formula  space group  case  theory  remark  ΔHf [eV/atom]  expt.
disodium selenate (Na₂SeO₄)  Cmcm  -  DFT-PBEsol  -  -1.4  Na2SeO4 (rhombic, Fddd): formation enthalpy = -1101 kJ/mol, or -1.63 eV/atom (298 K)
Ti₃GaC  Pm3̄m  -  r2SCAN+SOC  -  -0.7  -
Ir₂Pb  Pnma  -  DFT-PBEsol  -  0.5  -
CdSiAsP  I2₁2₁2₁  -  MACE-MPA-0 (machine-learned potential)  -  -0.2  -
SrCaPt₂Al₆  Amm2  -  r2SCAN+rVV10  -  -0.7  -
Zn2Hg2SSe2Te  Amm2  -  MS2  doubtful: it includes the strain energy of another functional's geometry  -0.3  -
Mn4GaSn3  R3  -  DFT-PBEsol  -  0.1  -
Pt₂Pb₃  P3̄m1  -  PET-OMat-S (machine-learned potential)  -  -0.1  -
C₁₀Br₂₂  P1̄  -  rVV10  doubtful: the cells may differ in a second way, such as a distortion that only some of them made, so their differences needn't come from the stated change  0.1  -
Ag₂SnPbTe₄  Fmm2  -  vdW-DF2  -  -0.1  -
Cd₃Hg₂SSe₄  R3m  -  DFT (LDA)  doubtful: it includes the strain energy of another functional's geometry  -0.4  -
GeSc₄STe₆  P3̄m1  -  r2SCAN+rVV10  -  -1.2  -
Mn4ZnGaC2  P-6m2  -  DFT (LDA)  doubtful: it includes the strain energy of another functional's geometry  0.0  -
FeCo₂Pt  P4/mmm  -  DFT-r2SCAN  doubtful: it includes the strain energy of another functional's geometry  -0.1  -
Zr2MnS4  Fd-3m  spins ferromagnetic  DFT-PBEsol  -  -1.4  -
TiSn3SSe7  Pm  -  OFR2  doubtful: it includes the strain energy of another functional's geometry  -0.6  -